Relaxed structures from a DFT study of Sc on Cu's site at the 1/2⟨110⟩ 60° dislocation in Cu (Fm-3m)

They can include metastable forms and reference structures, such as a clean host or a free molecule. Learned potentials proposed many of the starting structures, and made any amorphous part.

The defect in the dipole's cell (Cu629Sc), relaxed in PBEsol with the first 423 atoms held:
630
Lattice="38.3183 0 -0.6299 1.134 24.7042 0.6525 0 0 7.559" pbc="T T T"
Cu 37.302 9.267 -0.253
Cu 19.851 2.97 -0.183
Cu 34.447 11.239 -0.177
Cu 31.819 0.883 -0.057
Cu 24.316 2.868 -0.147
Cu 28.772 2.868 -0.083
Cu 25.798 4.902 -0.086
Cu 21.376 4.965 -0.121
Cu 16.905 5.121 -0.135
Cu 22.924 6.986 -0.073
Cu 27.272 6.958 -0.053
Cu 31.613 7.018 -0.056
Cu 18.603 7.118 -0.092
Cu 35.933 7.139 -0.117
Cu 33.022 9.123 -0.106
Cu 36.321 1.027 0.007
Cu 33.232 2.956 -0.027
Cu 37.722 3.107 0.033
Cu 30.205 4.933 -0.049
Cu 34.618 5.036 -0.019
Cu 1.882 7.311 0.271
Cu 34.638 21.572 0.59
Cu 36.044 23.65 0.636
Cu 2.519 1.179 0.718
Cu 0.779 5.183 0.729
Cu 37.773 19.651 0.664
Cu 39.147 21.733 0.676
Cu 3.948 3.23 0.837
Cu 36.519 17.538 0.844
Cu 7.054 1.239 0.867
Cu 38.01 13.446 0.908
Cu 16.083 1.089 0.986
Cu 11.574 1.232 0.953
Cu 8.514 3.272 1.002
Cu 5.376 5.264 1.049
Cu 36.582 11.314 0.997
Cu 35.155 15.408 1.004
Cu 22.087 2.905 1.091
Cu 26.544 2.857 1.143
Cu 17.604 3.058 1.067
Cu 13.071 3.241 1.051
Cu 19.151 5.034 1.129
Cu 14.624 5.216 1.125
Cu 9.965 5.306 1.124
Cu 38.073 7.225 1.056
Cu 35.164 9.186 1.094
Cu 33.741 13.292 1.095
Cu 29.57 0.842 1.157
Cu 34.068 0.947 1.237
Cu 31.001 2.902 1.207
Cu 23.59 4.921 1.154
Cu 28.002 4.907 1.194
Cu 32.408 4.977 1.225
Cu 20.756 7.04 1.176
Cu 25.098 6.959 1.198
Cu 29.444 6.98 1.209
Cu 33.777 7.071 1.185
Cu 16.478 7.215 1.163
Cu 8.213 7.37 1.197
Cu 12.332 7.409 1.169
Cu 30.876 9.075 1.191
Cu 13.807 9.441 1.219
Cu 9.595 9.493 1.25
Cu 32.311 11.181 1.15
Cu 35.471 3.026 1.258
Cu 36.843 5.107 1.274
Cu 5.38 9.435 1.33
Cu 6.79 11.538 1.327
Cu 15.279 11.455 1.26
Cu 11.032 11.574 1.276
Cu 8.23 13.638 1.325
Cu 12.496 13.624 1.302
Cu 9.696 15.72 1.333
Cu 13.987 15.659 1.337
Cu 6.839 17.767 1.347
Cu 3.883 19.775 1.335
Cu 2.234 23.81 1.326
Cu 4.005 7.338 1.35
Cu 2.533 11.462 1.442
Cu 3.964 13.57 1.393
Cu 1.111 15.571 1.445
Cu 5.401 15.675 1.358
Cu 2.503 17.683 1.365
Cu 11.186 17.778 1.36
Cu 8.288 19.837 1.367
Cu 12.703 19.811 1.406
Cu 5.296 21.849 1.355
Cu 9.753 21.882 1.421
Cu 6.732 23.905 1.412
Cu 1.119 9.351 1.524
Cu 14.21 21.822 1.469
Cu 15.713 23.815 1.548
Cu 11.227 23.913 1.505
Cu 0.26 1.11 1.93
Cu 35.528 19.575 1.856
Cu 36.899 21.653 1.904
Cu 33.785 23.576 1.852
Cu 38.3 23.733 1.927
Cu 1.669 3.186 1.986
Cu 38.663 17.619 2.031
Cu 4.785 1.219 2.052
Cu 9.318 1.248 2.18
Cu 13.827 1.177 2.232
Cu 6.231 3.251 2.2
Cu 3.078 5.236 2.17
Cu 38.716 11.397 2.162
Cu 37.29 15.494 2.156
Cu 34.39 17.446 2.242
Cu 19.851 2.97 2.336
Cu 15.343 3.156 2.32
Cu 10.794 3.279 2.294
Cu 37.302 9.267 2.267
Cu 34.447 11.239 2.343
Cu 35.876 13.363 2.262
Cu 24.316 2.868 2.373
Cu 28.772 2.868 2.437
Cu 25.798 4.902 2.434
Cu 21.376 4.965 2.399
Cu 16.905 5.121 2.384
Cu 7.662 5.286 2.365
Cu 12.299 5.29 2.387
Cu 22.924 6.986 2.447
Cu 18.603 7.118 2.427
Cu 35.933 7.139 2.403
Cu 14.389 7.326 2.424
Cu 10.282 7.41 2.438
Cu 33.022 9.123 2.414
Cu 31.819 0.883 2.463
Cu 36.321 1.027 2.526
Cu 33.232 2.956 2.492
Cu 30.205 4.933 2.47
Cu 34.618 5.036 2.501
Cu 27.272 6.958 2.466
Cu 31.613 7.018 2.463
Cu 6.117 7.343 2.503
Cu 15.915 9.339 2.473
Cu 7.49 9.461 2.54
Cu 11.7 9.499 2.49
Cu 13.156 11.537 2.525
Cu 37.722 3.107 2.552
Cu 4.665 11.505 2.634
Cu 8.911 11.566 2.556
Cu 6.098 13.609 2.611
Cu 10.362 13.648 2.569
Cu 7.548 15.706 2.6
Cu 11.843 15.705 2.593
Cu 4.669 17.732 2.61
Cu 13.359 17.744 2.632
Cu 9.011 17.784 2.611
Cu 1.675 19.72 2.579
Cu 6.086 19.815 2.609
Cu 10.493 19.836 2.647
Cu 3.066 21.799 2.589
Cu 7.524 21.876 2.647
Cu 4.482 23.87 2.623
Cu 3.256 9.406 2.669
Cu 1.828 13.517 2.715
Cu 3.254 15.63 2.651
Cu 11.98 21.866 2.709
Cu 8.982 23.918 2.724
Cu 1.882 7.311 2.79
Cu 13.468 23.881 2.791
Cu 34.638 21.572 3.11
Cu 2.519 1.179 3.238
Cu 0.779 5.183 3.249
Cu 37.773 19.651 3.183
Cu 39.147 21.733 3.195
Cu 36.044 23.65 3.156
Cu 7.054 1.239 3.387
Cu 3.948 3.23 3.357
Cu 38.01 13.446 3.427
Cu 36.519 17.538 3.364
Cu 16.083 1.089 3.505
Cu 11.574 1.232 3.472
Cu 8.514 3.272 3.521
Cu 36.582 11.314 3.517
Cu 35.155 15.408 3.524
Cu 22.087 2.905 3.61
Cu 17.604 3.058 3.587
Cu 13.071 3.241 3.571
Cu 19.151 5.034 3.649
Cu 14.624 5.216 3.644
Cu 5.376 5.264 3.569
Cu 9.965 5.306 3.644
Cu 38.073 7.225 3.576
Cu 35.164 9.186 3.614
Cu 33.741 13.292 3.615
Cu 29.57 0.842 3.676
Cu 26.544 2.857 3.662
Cu 31.001 2.902 3.727
Cu 23.59 4.921 3.674
Cu 28.002 4.907 3.713
Cu 32.408 4.977 3.744
Cu 20.756 7.04 3.696
Cu 25.098 6.959 3.718
Cu 29.444 6.98 3.729
Cu 33.777 7.071 3.705
Cu 16.478 7.215 3.683
Cu 8.213 7.37 3.717
Cu 12.332 7.409 3.689
Cu 30.876 9.075 3.711
Cu 13.807 9.441 3.739
Cu 32.311 11.181 3.669
Cu 34.068 0.947 3.757
Cu 35.471 3.026 3.777
Cu 36.843 5.107 3.793
Cu 5.38 9.435 3.849
Cu 9.595 9.493 3.769
Cu 6.79 11.538 3.847
Cu 15.279 11.455 3.779
Cu 11.032 11.574 3.796
Cu 8.23 13.638 3.844
Cu 12.496 13.624 3.822
Cu 2.234 23.81 3.846
Cu 4.005 7.338 3.87
Cu 3.964 13.57 3.913
Cu 5.401 15.675 3.878
Cu 9.696 15.72 3.853
Cu 13.987 15.659 3.857
Cu 2.503 17.683 3.885
Cu 6.839 17.767 3.866
Cu 11.186 17.778 3.88
Cu 3.883 19.775 3.854
Cu 8.288 19.837 3.887
Cu 12.703 19.811 3.925
Cu 5.296 21.849 3.875
Cu 9.753 21.882 3.941
Cu 6.732 23.905 3.932
Cu 1.119 9.351 4.043
Cu 2.533 11.462 3.961
Cu 1.111 15.571 3.965
Cu 14.21 21.822 3.989
Cu 11.227 23.913 4.024
Cu 15.713 23.815 4.068
Cu 0.26 1.11 4.449
Cu 35.528 19.575 4.376
Cu 36.899 21.653 4.424
Cu 33.785 23.576 4.372
Cu 38.3 23.733 4.447
Cu 1.669 3.186 4.505
Cu 38.663 17.619 4.55
Cu 4.785 1.219 4.571
Cu 9.318 1.248 4.7
Cu 6.231 3.251 4.719
Cu 3.078 5.236 4.69
Cu 38.716 11.397 4.681
Cu 37.29 15.494 4.676
Cu 13.827 1.177 4.751
Cu 15.343 3.156 4.84
Cu 10.794 3.279 4.814
Cu 37.302 9.267 4.786
Cu 35.876 13.363 4.781
Cu 34.39 17.446 4.762
Cu 24.316 2.868 4.892
Cu 19.851 2.97 4.856
Cu 21.376 4.965 4.919
Cu 16.905 5.121 4.904
Cu 7.662 5.286 4.885
Cu 12.299 5.29 4.907
Cu 18.603 7.118 4.947
Cu 35.933 7.139 4.922
Cu 14.389 7.326 4.943
Cu 33.022 9.123 4.934
Cu 34.447 11.239 4.862
Cu 31.819 0.883 4.982
Cu 36.321 1.027 5.046
Cu 28.772 2.868 4.956
Cu 33.232 2.956 5.012
Cu 25.798 4.902 4.953
Cu 30.205 4.933 4.99
Cu 34.618 5.036 5.02
Cu 22.924 6.986 4.966
Cu 27.272 6.958 4.986
Cu 31.613 7.018 4.983
Cu 6.117 7.343 5.022
Cu 10.282 7.41 4.958
Cu 15.915 9.339 4.992
Cu 11.7 9.499 5.01
Cu 13.156 11.537 5.045
Cu 37.722 3.107 5.072
Cu 7.49 9.461 5.06
Cu 8.911 11.566 5.076
Cu 6.098 13.609 5.131
Cu 10.362 13.648 5.089
Cu 7.548 15.706 5.12
Cu 11.843 15.705 5.113
Cu 4.669 17.732 5.129
Cu 9.011 17.784 5.13
Cu 1.675 19.72 5.099
Cu 6.086 19.815 5.129
Cu 3.066 21.799 5.109
Cu 4.482 23.87 5.142
Cu 3.256 9.406 5.188
Cu 4.665 11.505 5.153
Cu 1.828 13.517 5.234
Cu 3.254 15.63 5.17
Cu 13.359 17.744 5.151
Cu 10.493 19.836 5.167
Cu 7.524 21.876 5.167
Cu 11.98 21.866 5.229
Cu 8.982 23.918 5.244
Cu 1.882 7.311 5.31
Cu 13.468 23.881 5.311
Cu 34.638 21.571 5.63
Cu 37.773 19.651 5.703
Cu 39.147 21.733 5.715
Cu 36.044 23.65 5.675
Cu 2.519 1.179 5.758
Cu 0.779 5.183 5.768
Cu 7.054 1.239 5.907
Cu 3.948 3.23 5.877
Cu 38.01 13.446 5.947
Cu 36.519 17.538 5.883
Cu 16.083 1.089 6.025
Cu 11.574 1.232 5.992
Cu 8.514 3.272 6.041
Cu 36.582 11.314 6.036
Cu 35.155 15.408 6.043
Cu 22.087 2.905 6.13
Cu 17.604 3.058 6.107
Cu 13.071 3.241 6.09
Cu 5.376 5.264 6.088
Cu 38.073 7.225 6.096
Cu 35.164 9.186 6.133
Cu 33.741 13.292 6.134
Cu 29.57 0.842 6.196
Cu 26.544 2.857 6.182
Cu 31.001 2.902 6.247
Cu 23.59 4.921 6.194
Cu 28.002 4.907 6.233
Cu 19.151 5.034 6.168
Cu 14.624 5.216 6.164
Cu 9.965 5.306 6.164
Cu 20.756 7.04 6.215
Cu 25.098 6.959 6.237
Cu 29.444 6.98 6.249
Cu 33.777 7.071 6.224
Cu 16.478 7.215 6.202
Cu 8.213 7.37 6.236
Cu 12.332 7.409 6.209
Cu 30.876 9.075 6.231
Cu 32.311 11.181 6.189
Cu 34.068 0.947 6.277
Cu 35.471 3.026 6.297
Cu 32.408 4.977 6.264
Cu 36.843 5.107 6.313
Cu 13.807 9.441 6.258
Cu 9.595 9.493 6.289
Cu 15.279 11.455 6.299
Cu 11.032 11.574 6.316
Cu 12.496 13.624 6.342
Cu 4.005 7.338 6.389
Cu 5.38 9.435 6.369
Cu 6.79 11.538 6.367
Cu 3.964 13.57 6.433
Cu 8.23 13.638 6.364
Cu 5.401 15.675 6.397
Cu 9.696 15.72 6.373
Cu 13.987 15.659 6.377
Cu 2.503 17.683 6.404
Cu 6.839 17.767 6.386
Cu 11.186 17.778 6.4
Cu 3.883 19.775 6.374
Cu 8.288 19.837 6.406
Cu 12.703 19.811 6.445
Cu 5.296 21.849 6.395
Cu 2.234 23.81 6.365
Cu 2.533 11.462 6.481
Cu 1.111 15.571 6.484
Cu 14.21 21.822 6.509
Cu 9.753 21.882 6.461
Cu 6.732 23.905 6.452
Cu 11.227 23.913 6.544
Cu 1.119 9.351 6.563
Cu 15.713 23.815 6.588
Cu 35.528 19.575 6.895
Cu 36.899 21.653 6.944
Cu 33.785 23.576 6.892
Cu 0.26 1.11 6.969
Cu 1.669 3.186 7.025
Cu 38.3 23.733 6.966
Cu 4.785 1.219 7.091
Cu 38.663 17.619 7.07
Cu 9.318 1.248 7.22
Cu 6.231 3.251 7.239
Cu 3.078 5.236 7.209
Cu 38.716 11.397 7.201
Cu 37.29 15.494 7.196
Cu 13.827 1.177 7.271
Cu 10.794 3.279 7.334
Cu 35.876 13.363 7.301
Cu 34.39 17.446 7.281
Cu 15.343 3.156 7.359
Cu 7.662 5.286 7.405
Cu 12.299 5.29 7.426
Cu 6.117 7.343 7.542
Cu 14.389 7.326 7.463
Cu 10.282 7.41 7.478
Cu 15.915 9.339 7.512
Cu 11.7 9.499 7.53
Cu 7.49 9.461 7.58
Cu 13.156 11.537 7.565
Cu 8.911 11.566 7.595
Cu 10.362 13.648 7.61
Cu 7.548 15.706 7.64
Cu 11.843 15.705 7.633
Cu 4.669 17.732 7.649
Cu 1.675 19.72 7.619
Cu 6.086 19.815 7.648
Cu 3.066 21.799 7.628
Cu 3.256 9.406 7.708
Cu 4.665 11.505 7.673
Cu 6.098 13.609 7.651
Cu 3.254 15.63 7.69
Cu 13.359 17.744 7.671
Cu 9.011 17.784 7.651
Cu 10.493 19.836 7.686
Cu 7.524 21.876 7.688
Cu 11.98 21.866 7.75
Cu 4.482 23.87 7.662
Cu 1.828 13.517 7.754
Cu 8.982 23.918 7.763
Cu 13.468 23.881 7.83
Cu 18.334 0.993 -0.263
Cu 27.325 0.827 -0.156
Cu 22.831 0.86 -0.229
Cu 30.177 11.137 -0.065
Cu 31.609 13.241 -0.093
Cu 24.434 9.024 -0.037
Cu 28.731 9.037 -0.048
Cu 20.152 9.133 -0.045
Cu 25.913 11.083 -0.018
Cu 21.646 11.153 -0.004
Cu 23.115 13.174 0.028
Cu 27.363 13.172 -0.011
Cu 28.784 15.28 0.001
Cu 30.17 17.397 0.029
Cu 24.58 15.19 0.082
Cu 26.058 17.302 0.169
Cu 21.762 17.374 0.175
Cu 28.65 19.455 0.193
Cu 24.045 19.579 0.242
Cu 25.55 21.502 0.274
Cu 22.469 23.568 0.325
Cu 33.24 19.516 0.43
Cu 30.081 21.492 0.374
Cu 27.004 23.506 0.388
Cu 31.524 23.529 0.523
Cu 20.581 0.92 1.006
Cu 25.079 0.83 1.061
Cu 26.583 9.014 1.219
Cu 22.289 9.065 1.22
Cu 18.027 9.228 1.212
Cu 28.046 11.1 1.224
Cu 29.485 13.203 1.217
Cu 30.899 15.307 1.207
Cu 32.279 17.402 1.162
Cu 23.778 11.1 1.253
Cu 19.52 11.243 1.255
Cu 25.249 13.131 1.286
Cu 20.995 13.262 1.294
Cu 16.749 13.464 1.299
Cu 26.691 15.224 1.308
Cu 22.467 15.295 1.325
Cu 18.229 15.474 1.342
Cu 23.913 17.37 1.417
Cu 28.111 17.369 1.367
Cu 19.717 17.49 1.416
Cu 15.507 17.684 1.38
Cu 26.363 19.444 1.434
Cu 21.718 19.515 1.431
Cu 17.154 19.687 1.429
Cu 30.941 19.483 1.523
Cu 23.222 21.549 1.527
Cu 18.702 21.657 1.491
Cu 27.805 21.476 1.566
Cu 24.736 23.522 1.612
Cu 20.215 23.634 1.574
Cu 32.365 21.518 1.746
Cu 29.258 23.507 1.705
Cu 22.833 0.857 2.291
Cu 18.334 0.995 2.258
Cu 27.324 0.827 2.364
Cu 31.61 13.242 2.427
Cu 33.023 15.343 2.381
Cu 24.434 9.025 2.483
Cu 28.731 9.036 2.472
Cu 20.152 9.135 2.474
Cu 25.918 11.067 2.504
Cu 30.177 11.136 2.455
Cu 21.647 11.161 2.514
Cu 17.398 11.347 2.516
Cu 23.119 13.198 2.546
Cu 27.37 13.161 2.513
Cu 28.795 15.274 2.523
Cu 30.198 17.397 2.55
Cu 18.871 13.357 2.556
Cu 14.624 13.56 2.56
Cu 24.577 15.242 2.575
Cu 20.349 15.367 2.597
Cu 16.112 15.578 2.601
Cu 26.002 17.332 2.63
Cu 21.825 17.396 2.653
Cu 17.619 17.597 2.652
Cu 24.033 19.492 2.694
Cu 28.658 19.463 2.713
Cu 19.417 19.599 2.692
Cu 14.919 19.763 2.68
Cu 16.45 21.75 2.742
Cu 25.523 21.482 2.795
Cu 20.961 21.568 2.761
Cu 22.458 23.589 2.844
Cu 17.963 23.724 2.823
Cu 30.087 21.496 2.893
Cu 26.996 23.502 2.908
Cu 33.242 19.516 2.951
Cu 31.527 23.53 3.043
Cu 20.581 0.918 3.531
Cu 25.078 0.829 3.581
Cu 26.584 9.013 3.743
Cu 22.288 9.066 3.739
Cu 18.028 9.228 3.731
Cu 28.047 11.1 3.746
Cu 29.486 13.203 3.74
Cu 30.899 15.307 3.73
Cu 32.281 17.403 3.691
Cu 23.778 11.103 3.77
Cu 19.52 11.243 3.774
Cu 25.248 13.142 3.782
Cu 20.995 13.262 3.811
Cu 16.749 13.464 3.818
Cu 26.691 15.232 3.807
Cu 28.11 17.368 3.841
Cu 22.464 15.292 3.855
Cu 18.228 15.472 3.861
Cu 23.914 17.358 3.872
Cu 19.717 17.487 3.894
Cu 15.507 17.685 3.907
Cu 17.153 19.687 3.948
Cu 26.367 19.445 3.951
Cu 21.722 19.514 3.956
Cu 30.938 19.481 4.043
Cu 23.215 21.562 4.01
Cu 18.702 21.656 4.013
Cu 27.811 21.477 4.082
Cu 24.735 23.522 4.135
Cu 20.214 23.632 4.095
Cu 29.261 23.508 4.224
Cu 32.363 21.517 4.266
Cu 22.831 0.859 4.811
Cu 18.335 0.992 4.777
Cu 27.326 0.827 4.884
Cu 31.61 13.242 4.948
Cu 33.022 15.342 4.901
Cu 24.434 9.025 5.002
Cu 28.731 9.037 4.992
Cu 20.152 9.133 4.993
Cu 25.913 11.085 5.021
Cu 30.178 11.137 4.976
Cu 21.645 11.155 5.032
Cu 17.397 11.344 5.035
Cu 27.363 13.173 5.034
Cu 28.784 15.28 5.046
Cu 23.116 13.178 5.063
Cu 18.867 13.35 5.075
Cu 14.624 13.56 5.079
Cu 24.579 15.203 5.071
Cu 20.331 15.35 5.117
Cu 16.111 15.578 5.121
Cu 26.058 17.307 5.089
Cu 21.763 17.364 5.129
Cu 30.17 17.398 5.073
Cu 24.057 19.592 5.142
Cu 17.644 17.596 5.172
Cu 28.648 19.457 5.234
Cu 19.417 19.591 5.211
Cu 14.921 19.763 5.2
Cu 25.555 21.503 5.317
Cu 20.963 21.564 5.284
Cu 16.45 21.75 5.263
Cu 17.963 23.723 5.342
Cu 30.082 21.492 5.412
Cu 27.005 23.506 5.43
Cu 22.468 23.569 5.367
Cu 33.239 19.515 5.469
Cu 31.525 23.529 5.562
Cu 20.582 0.914 6.049
Cu 25.078 0.83 6.101
Cu 30.896 15.307 6.248
Cu 32.274 17.402 6.206
Cu 26.582 9.019 6.26
Cu 22.288 9.065 6.258
Cu 18.025 9.223 6.251
Cu 23.778 11.098 6.29
Cu 28.046 11.102 6.264
Cu 19.513 11.23 6.294
Cu 25.241 13.149 6.312
Cu 20.979 13.231 6.332
Cu 29.483 13.206 6.258
Cu 16.748 13.464 6.338
Cu 26.666 15.255 6.339
Cu 22.436 15.238 6.37
Cu 18.227 15.474 6.381
Sc 23.922 17.425 6.423
Cu 28.077 17.376 6.386
Cu 19.741 17.486 6.434
Cu 15.513 17.685 6.423
Cu 26.309 19.413 6.474
Cu 21.737 19.493 6.471
Cu 17.155 19.686 6.468
Cu 23.236 21.529 6.545
Cu 18.704 21.654 6.531
Cu 30.937 19.481 6.562
Cu 27.804 21.465 6.603
Cu 20.216 23.631 6.614
Cu 24.734 23.523 6.653
Cu 29.26 23.505 6.744
Cu 32.362 21.516 6.786
Cu 33.021 15.342 7.42
Cu 17.397 11.346 7.556
Cu 18.867 13.353 7.596
Cu 14.624 13.559 7.599
Cu 20.334 15.354 7.639
Cu 16.111 15.578 7.64
Cu 17.644 17.596 7.69
Cu 19.417 19.591 7.731
Cu 14.922 19.763 7.719
Cu 20.965 21.567 7.798
Cu 16.45 21.75 7.782
Cu 17.963 23.724 7.861
